First-principles data

With PBE, we obtain for TlGaPAs (Pmm2) a volumetric mass density of 6.070 g/cc, an average nearest-neighbor distance of 2.506 Å, a unit-cell parameter a of 4.145 Å, a unit cell dimension b of 4.188 Å, a c-axis lattice parameter of 5.988 Å and a mean distance between the gallium site and the 4 closest atoms of 2.475 Å.